First-principles data

With DFT-PBEsol, we obtain for InAuAgSb in P3m1 a wavenumber of the lowest-lying optical phonon at the Brillouin zone centre (negative if imaginary) of 71.03 1/cm, a phonon resistivity ρ_ph perpendicular to c at T = 300 K of 11.34 micro-ohm cm, a phonon contribution to the c-axis resistivity at 300 K of 17.26 micro-ohm cm, an EPC constant λ of 0.435 and an electron mean free path λ (300 K) of 10.64 nm. With PET-MAD-S 1.6 (machine-learned potential), we obtain for AlB2-type YB2 ((10-10)-plane biaxial strain: +1.5%, cell clamped out of plane) a wavenumber of the lowest-lying optical phonon at the Brillouin zone centre (negative if imaginary) of 308.9 1/cm.